First-principles data

trigonal Y2HfP3 (P-3m1, no. 164), substitutional Sr impurity at the Y site, substitution level 1/8
functional: r2SCAN
substitution energy: 1.41 eV

Sn7Ge7Si2 (P3m1), In substituting for Ge (site 3 of 7), 1 in 21
functional: SOGGA
remark: doubtful: it includes the strain energy of another functional's geometry
substitution energy: 0.59 eV

monoclinic PNO (Cc, no. 9), substitutional F impurity at the O site, substitution level 1/12
functional: r2SCAN
substitution energy: 1.99 eV

Ba2LaTaO6 (R-3), Bi substituting for Ba, 1 in 6
functional: PBEsol
substitution energy: 5.69 eV

trigonal V2W3C2N3 (P3m1, no. 156), substitutional O impurity at the N site (next to 6 W), substitution level 1/12
functional: BEEF-vdW
remark: doubtful: it includes the strain energy of another functional's geometry
substitution energy: 0.20 eV

IrNi3Ge2 (Pmc21), Al substituting for Ge (next to 4 Ir and 5 Ni), 1 in 8
functional: HSE06
substitution energy: -0.74 eV

tetragonal ThOPo (P4/nmm, no. 129), substitutional As impurity at the Po site, substitution level 1/8
functional: PET-MAD-S 1.6 (machine-learned potential)
substitution energy: 0.61 eV

trigonal GaAl3As2Sb2 (P3m1, no. 156), substitutional Hg impurity at the Ga site, substitution level 1/4
functional: HSE06
remark: doubtful: it includes the strain energy of another functional's geometry
substitution energy: 1.25 eV